PBEsol run on diffusion of the Ru self-interstitial along the Σ5 (310)[001] symmetric tilt grain boundary in CsCl-type RuAl (remark: not checked against measurements) finished: energy of the defect at the boundary minus that of the same defect in bulk RuAl = -3.80 eV